DFT results

## gas-phase reaction Y(iPr)3 → YH(iPr)2 + propene
ωB97M-V//PBE0-D3(BJ) results
remark: not checked against measurements; the saddle lies below the separated products
enthalpy of activation at 298 K (one step): 57.2 kJ mol⁻¹
Gibbs activation energy of the one-step reaction at 298 K and 1 bar: 63 kJ mol⁻¹
Gibbs activation energy of the one-step reaction at 500 K and 1 bar: 66 kJ mol⁻¹
Gibbs activation energy of the one-step reaction at 700 K and 1 bar: 68 kJ mol⁻¹

## gas-phase reaction Hf(MeCp)2Me(OMe) + HF → Hf(MeCp)MeF(OMe) + MeCpH
ωB97M(2)//PBE0-D3(BJ) results
remark: not checked against measurements; the barrier from the reactants' complex may be much higher
ΔH‡ (298 K), one step, relative to separated reactants: 58.8 kJ mol⁻¹

## gas-phase silylation Cu(hfac)(vtms) + SiH4 → Cu(SiH3)(vtms) + Hhfac, Hhfac: hexafluoroacetylacetone (enol), hfac: hexafluoroacetylacetonate, vtms: vinyltrimethylsilane, SiC5H12
PW6B95-D3(BJ)//ωB97X-D3(BJ) results
remark: not checked against measurements; the saddle lies below the separated products
activation enthalpy ΔH‡ at 298 K for the singlet pathway from isolated reactants: 134.3 kJ mol⁻¹

## gas-phase reaction Mo(N(CH3)2)4 → Mo(CH3NCH2)(N(CH3)2)2 + HN(CH3)2
PBE0-D3(BJ) results
remark: the same calculation in ωB97M-V missed its lab check on main-group barriers; the products need a change of spin
activation enthalpy at 298 K (one step): 164.4 kJ mol⁻¹
entropy of activation at 298 K and 1 bar for a single step: -5 J/(mol K)

## gas-phase reaction AlH2(CH3) → Al(CH3) + H2
ωB97M(2)//PBE0-D3(BJ) results
remark: the same calculation in ωB97M-V missed its lab check on main-group barriers
activation enthalpy at 298 K (one step): 295.4 kJ mol⁻¹

## gas-phase reaction Al(CH3CH(CH3)O)(CH3)2 + Si(O)(OSiH3)3 → Al(CH3CH(CH2)O)(CH3)2 + Si(OH)(OSiH3)3, second reactant: a molecular model of a non-bridging oxygen, which is an Si-O radical; surface modeled: silica
ωB97M-V//ωB97X-D3(BJ) results
remark: not checked against measurements; the saddle lies below the separated products
doublet TS enthalpy relative to isolated reactants (T = 298 K): -118.2 kJ mol⁻¹

## gas-phase oxidative addition MoCp2 + SiH4 → MoH(SiH3)Cp2
r²SCAN-D4//ωB97X-D3(BJ) results
remark: the same calculation in ωB97M-V missed its lab check on activation energies; spin-contaminated
activation enthalpy ΔH‡ at 298 K for the singlet pathway from isolated reactants: 29.9 kJ mol⁻¹

## the gas-phase reaction P(iPr)3 → PH(iPr)2 + propene
ωB97M(2)//PBE0-D3(BJ) results
remark: not checked against measurements
enthalpy of activation at 298 K (one step): 301.2 kJ mol⁻¹

## gas-phase silylation Si(CH3)3(N(CH3)2) + SiH4 → CH3N(CH3)Si(CH3)2SiH3 + CH4
ωB97M-V//ωB97X-D3(BJ) results
remark: not checked against measurements
activation enthalpy ΔH‡ at 298 K for the singlet pathway from isolated reactants: 304.9 kJ mol⁻¹

## vapor-phase conversion of AlCl3 and SiH3 into AlCl2 and SiH3Cl by an abstraction mechanism
PBE0-D3(BJ)//ωB97X-D3(BJ) results
remark: the same calculation in ωB97M-V missed its lab check on activation energies; the saddle lies below the separated products
doublet TS enthalpy relative to isolated reactants (T = 298 K): 4.8 kJ mol⁻¹

## gas-phase reaction SiCl3(NEt2) → SiHCl3 + EtN=CHMe
ωB97M-V//PBE0-D3(BJ) results
remark: not checked against measurements
enthalpy of activation at 298 K (one step): 286.6 kJ mol⁻¹
Gibbs activation energy of the one-step reaction at 298 K and 1 bar: 287 kJ mol⁻¹
Gibbs activation energy of the one-step reaction at 500 K and 1 bar: 287 kJ mol⁻¹
Gibbs activation energy of the one-step reaction at 700 K and 1 bar: 288 kJ mol⁻¹

## gas-phase reaction Sn(NEt2)4 + H2O → Sn(NEt2)3(OH) + HNEt2
PBE0-D3(BJ) results
remark: not checked against measurements; the barrier from the reactants' complex may be much higher
ΔH‡ (298 K), one step, relative to separated reactants: -1.3 kJ mol⁻¹
S(TS) − ΣS(separated reactants) at 298 K and 1 bar, one step: -162 J/(mol K)

## oxidative addition RhCl(CO)(g) + H2O(g) → RhH(OH)Cl(CO)(g)
PBE0-D3(BJ)//ωB97X-D3(BJ) results
remark: the same calculation in ωB97M-V missed its lab check on activation energies
enthalpic barrier at 298 K from infinitely separated reactants along the triplet reaction path: 148.1 kJ mol⁻¹

## the gas-phase reaction GeMe3(iBu) → GeHMe3 + Me2C=CH2
CCSD(T)//PBE0-D3(BJ) results
remark: not checked against measurements
enthalpy of activation at 298 K (one step): 361.1 kJ mol⁻¹

## the gas-phase ligand exchange In(CH3)3 + SiH2I2 → In(CH3)2I + SiH2ICH3
PW6B95-D3(BJ)//ωB97X-D3(BJ) results
remark: not checked against measurements
activation enthalpy ΔH‡ at 298 K for the singlet pathway from isolated reactants: 56.9 kJ mol⁻¹

## addition reaction OsO4 + SiH4 → OsH(O)3(SiH3O) in the gas phase
PW6B95-D3(BJ)//ωB97X-D3(BJ) results
remark: not checked against measurements
activation enthalpy ΔH‡ at 298 K for the singlet pathway from isolated reactants: 127.5 kJ mol⁻¹

## the gas-phase reaction HfI4 + Si(OH)3(Si(OH)3) → Hf(Si(OH)3)I3 + SiI(OH)3, second reactant: a molecular model of an oxygen vacancy, which is an Si-Si bond; surface modeled: silica
PBE0-D3(BJ)//ωB97X-D3(BJ) results
remark: not checked against measurements; the saddle lies below the separated products; another of the model's groups binds in the highest saddle, which may lie too low
activation enthalpy ΔH‡ at 298 K for the singlet pathway from isolated reactants: 54.4 kJ mol⁻¹

## gas-phase reaction In(NMe2)3 + H2S → In(NMe2)2(SH) + HNMe2
CCSD(T)//ωB97M-V results
remark: not checked against measurements; the reactants first form a complex; the barrier from the reactants' complex may be much higher
ΔH‡ (298 K), one step, relative to separated reactants: -30.9 kJ mol⁻¹

## gas-phase abstraction reaction of H atoms with WCl6 to give WCl5 and HCl
ωB97M-V//ωB97X-D3(BJ) results
remark: this method missed its lab check on activation energies; a lower saddle may exist; strong spin-orbit coupling is left out
doublet TS enthalpy relative to isolated reactants (T = 298 K): 5.9 kJ mol⁻¹

## the gas-phase silylation Pt(MeCp)(CH3)3 + SiH4 → Pt(SiH3)(CH3)3 + MeCpH, MeCpH: 1-methylcyclopentadiene
PW6B95-D3(BJ)//ωB97X-D3(BJ) results
remark: not checked against measurements
activation enthalpy ΔH‡ at 298 K for the singlet pathway from isolated reactants: 136.1 kJ mol⁻¹

## protonolysis reaction TaCl5(g) + H2O2(g) → Ta(OOH)Cl4(g) + HCl(g)
PW6B95-D3(BJ)//ωB97X-D3(BJ) results
remark: the same calculation in ωB97M-V missed its lab check on activation energies
activation enthalpy ΔH‡ at 298 K for the singlet pathway from isolated reactants: 14.3 kJ mol⁻¹

## the gas-phase abstraction Ru(PhEt)(chd) + CH3 → Ru(cyclo[CH2CHCHCHCHCH])(PhEt) + CH4, PhEt: ethylbenzene, chd: 1,3-cyclohexadiene
r²SCAN-D4//ωB97X-D3(BJ) results
remark: the same calculation in ωB97M-V missed its lab check on activation energies
doublet TS enthalpy relative to isolated reactants (T = 298 K): 18.1 kJ mol⁻¹

## gas-phase reaction P(NEt2)3 → PH(NEt2)2 + EtN=CHMe
CCSD(T)//PBE0-D3(BJ) results
remark: not checked against measurements
enthalpy of activation at 298 K (one step): 259.2 kJ mol⁻¹

## silyl-transfer reaction NiCl2 + Si2H6 → Ni(SiH3)Cl + SiH3Cl in the gas phase
ωB97M-V//ωB97X-D3(BJ) (ωB97X-V for some structures) results
remark: not checked against measurements
enthalpic barrier at 298 K from infinitely separated reactants along the triplet reaction path: 47.2 kJ mol⁻¹

## the gas-phase protolysis SiH2Cl2 + (CH3)3CNH2 → SiH2ClNHC(CH3)3 + HCl
ωB97M-V//ωB97X-D3(BJ) results
remark: this method missed its lab check on activation energies; the saddle lies below the separated products
activation enthalpy ΔH‡ at 298 K for the singlet pathway from isolated reactants: 13.8 kJ mol⁻¹

## the gas-phase reaction MoCl4 + NH3 → MoCl3(NH2) + HCl
ωB97M-V//PBE0-D3(BJ) results
remark: not checked against measurements; the barrier from the reactants' complex may be much higher
ΔH‡ (298 K), one step, relative to separated reactants: 50.9 kJ mol⁻¹
one-step free-energy barrier at T = 298 K and p = 1 bar, measured from the isolated reactants: 90 kJ mol⁻¹
one-step free-energy barrier at T = 500 K and p = 1 bar, measured from the isolated reactants: 117 kJ mol⁻¹
one-step free-energy barrier at T = 700 K and p = 1 bar, measured from the isolated reactants: 142 kJ mol⁻¹

## homogeneous gas-phase addition reaction Rh(acac)(1,5-COD) + SiH4 → RhH(SiH3)(acac)(1,5-COD), acac: acetylacetonate, cod: 1,5-cyclooctadiene
PW6B95-D3(BJ)//ωB97X-D3(BJ) results
remark: the same calculation in ωB97M-V missed its lab check on activation energies
activation enthalpy ΔH‡ at 298 K for the singlet pathway from isolated reactants: 31.5 kJ mol⁻¹

## gas-phase reaction Zn(C2H5)Br → ZnHBr + C2H4
ωB97M-V//PBE0-D3(BJ) results
remark: this method missed its lab check on main-group barriers
activation enthalpy at 298 K (one step): 212.9 kJ mol⁻¹

## vapor-phase ligand metathesis of WOCl4 with SiH2I2 giving WOCl3I and SiH2ClI
PBE0-D3(BJ)//ωB97X-D3(BJ) results
remark: not checked against measurements
activation enthalpy ΔH‡ at 298 K for the singlet pathway from isolated reactants: 67.3 kJ mol⁻¹

## protonolysis reaction ZrF4(g) + CH3OH(g) → Zr(CH3O)F3(g) + HF(g)
r²SCAN-D4//ωB97X-D3(BJ) results
remark: the same calculation in ωB97M-V missed its lab check on activation energies; the saddle lies below the separated products
activation enthalpy ΔH‡ at 298 K for the singlet pathway from isolated reactants: -11.8 kJ mol⁻¹

## the gas-phase reaction Ge(iBu)4 → GeH(iBu)3 + Me2C=CH2
ωB97M-V//PBE0-D3(BJ) results
remark: not checked against measurements
enthalpy of activation at 298 K (one step): 352.4 kJ mol⁻¹
Gibbs activation energy of the one-step reaction at 298 K and 1 bar: 350 kJ mol⁻¹
Gibbs activation energy of the one-step reaction at 500 K and 1 bar: 347 kJ mol⁻¹
Gibbs activation energy of the one-step reaction at 700 K and 1 bar: 344 kJ mol⁻¹

## the gas-phase reaction SiMe(OMe)3 + NH3 → Si(NH2)(OMe)3 + CH4
ωB97M-V//PBE0-D3(BJ) results
remark: not checked against measurements; the barrier from the reactants' complex may be much higher
ΔH‡ (298 K), one step, relative to separated reactants: 204.7 kJ mol⁻¹
one-step free-energy barrier at T = 298 K and p = 1 bar, measured from the isolated reactants: 257 kJ mol⁻¹
one-step free-energy barrier at T = 500 K and p = 1 bar, measured from the isolated reactants: 291 kJ mol⁻¹
one-step free-energy barrier at T = 700 K and p = 1 bar, measured from the isolated reactants: 323 kJ mol⁻¹